DFT results

4H-silicon carbide, Na_{i}, 4H phase, 1 × 10^20 cm^-3 of defects with charge +1, ignoring phonon scattering by free carriers; r2SCAN + T-matrix and Boltzmann transport (remark: this method missed its lab check on dopants that give free carriers; the defect's scattering is probably a little low); avg. phonon-defect relaxation rate 1/τ_def (f = 2 THz): 0.097 ns⁻¹; avg. phonon-defect relaxation rate 1/τ_def (f = 3 THz): 0.51 ns⁻¹; avg. phonon-defect relaxation rate 1/τ_def (f = 4 THz): 1.7 ns⁻¹; avg. phonon-defect relaxation rate 1/τ_def (f = 6 THz): 9.8 ns⁻¹; avg. phonon-defect relaxation rate 1/τ_def (f = 8 THz): 52 ns⁻¹; avg. phonon-defect relaxation rate 1/τ_def (f = 12 THz): 140 ns⁻¹
β-Ga2O3 [C2/m], Fe on Ga's site, octahedral Ga site, charge +2, 3 unpaired electrons, no free-carrier scattering, 1e20 defects/cm³; PBEsol (partly with r2SCAN force constants) + T-matrix and Boltzmann transport (remark: the same calculation in r2SCAN missed its lab check on dopants that give free carriers; the defect's scattering is probably a little low; leaves out scattering by the defect's spin or reorientation; the change in the bonds probably reaches beyond the atoms calculated; sensitive to a small gap between the defect's levels); avg. phonon-defect relaxation rate 1/τ_def (f = 1.5 THz): 3.3 ns⁻¹; avg. phonon-defect relaxation rate 1/τ_def (f = 2 THz): 12 ns⁻¹; avg. phonon-defect relaxation rate 1/τ_def (f = 3 THz): 44 ns⁻¹; avg. phonon-defect relaxation rate 1/τ_def (f = 4 THz): 63 ns⁻¹; avg. phonon-defect relaxation rate 1/τ_def (f = 6 THz): 79 ns⁻¹